| crystal | symmetry | system | theory | remark | vacancy-induced Δμ_tot [μ_B] |
|---|---|---|---|---|---|
| CaZn3Al2 | P6/mmm | neutral Zn vacancy (V_Zn) | r2SCAN | - | 0.00 |
| WS4 | C2/c | neutral W vacancy (V_W) | r2SCAN+rVV10 | - | 0.00 |
| Ca2PbZrO6 | P21/c | neutral O vacancy (V_O) | r2SCAN | - | 0.00 |
| Hf2Ni2AlSb | I-42d | neutral Ni vacancy (V_Ni) | r2SCAN | - | 0.00 |
| Sr2CuAsTe | P63/mmc | neutral Cu vacancy (V_Cu) | r2SCAN | - | 0.00 |
| Hf9W4Se | P63/mmc | neutral Se vacancy | r2SCAN | - | 0.00 |
| Bi2TiO5 | Cmc21 | neutral O vacancy (V_O) | r2SCAN | - | 0.00 |
| LiLa3Mg2Ag3As6 | R3 | neutral La vacancy (V_La) | r2SCAN | - | 0.00 |
| clinopyroxene CaMnSi2O6 | - | neutral Si vacancy (V_Si) | r2SCAN+U | - | 2 |
| Sc2Se2S | C2/m | neutral Sc vacancy | r2SCAN | - | 0.00 |
| TaNi13Pd2Al4 | P4/mmm | neutral Al vacancy | r2SCAN | - | 1.68 |
| Sr4SmAsS4 | I4/m | neutral S vacancy (V_S) | r2SCAN+rVV10 | 4f moments left out | 0.00 |
| NiV3O6 | R-3 | neutral O vacancy | r2SCAN | - | 2 |
| LiAcMo6Se6S2 | P1 | neutral S vacancy (V_S) | r2SCAN+rVV10 | - | 0.00 |
| Ti6Ni17Ge4Si3 | I4mm | neutral Ni vacancy (V_Ni) | r2SCAN | - | 0.00 |
| Al2GeTe2 | P3m1 | neutral Te vacancy (V_Te) | r2SCAN+rVV10 | - | 0.00 |
| V2Ge2N | P63/mmc | neutral Ge vacancy (Vac_Ge) | r2SCAN | - | 0.10 |
| CoAl2O4 | Fd-3m | neutral O vacancy (V_O) | r2SCAN+U+rVV10 | - | 0.00 |
| Ca8As2S5 | P21/c | neutral S vacancy | r2SCAN | - | 0.00 |
| LiCa3AlAs2Se2 | P2/m | neutral Se vacancy (V_Se) | r2SCAN+rVV10 | - | 0.00 |
| SrZnO2 | Pnma | neutral O vacancy (V_O) | r2SCAN | - | 0.00 |
| ScHf8Zr12Nb6N27 | Fm-3m | neutral N vacancy | r2SCAN | - | 0.00 |
| NaSr3SiS3 | Pban | neutral S vacancy (V_S) | r2SCAN | - | 0.00 |
| AlBO3 | C2/c | neutral Al vacancy (V_Al) | r2SCAN | - | 2.76 |